Simulation summary

Compound & Space group & Functional & Result \\
\hline
BaMgPt2Ga & I-4m2 & DFT (r2SCAN) & bare intraband plasma frequency ħω_p 4.68 eV; minimum unscreened ħω_p over polarizations 4.22 eV; lowest plasmon frequency 11.49 eV; plasmonic quality factor −ε$_1$/ε$_2$ at 633 nm 0.52; solar absorptivity of the opaque material 39 %; visible transmittance T$_{vis}$ at a film thickness of 10 nm 39 % \\
Zr$_2$Co$_2$Ni & Immm & DFT (r2SCAN) & net spin moment 0.00 μB/atom \\
Zr$_3$NbBi & C2/m & DFT (r2SCAN) & C46 -3.6 GPa \\
BaAuS$_6$ & P$\bar{1}$ & r2SCAN+rVV10 & ΔE$_f$ -0.58 eV per atom \\
CaMg$_2$Ge & P4/nmm & DFT (r2SCAN) & cell volume per atom 24.2 A^3/atom \\
Mg$_3$NbRh$_4$ & I4/mmm & DFT (r2SCAN) & DOS at the Fermi level 0.29 per eV per atom \\
Ag$_2$Mo$_2$O$_5$(SeO$_3$)$_2$ & C2/c & r2SCAN + spin-orbit coupling & spin-orbit-induced spin splitting in the valence band 0.00 meV; linear spin-splitting coefficient for holes 0.00 eV Å; conduction-band spin splitting 0.00 meV; spin-splitting coefficient α for conduction electrons 0.00 eV Å \\
LaGa$_2$Al & C2/m & DFT (r2SCAN) & real relative permittivity (n² − k²) at 633 nm 4.1; imaginary part of the relative permittivity at 633 nm 27 \\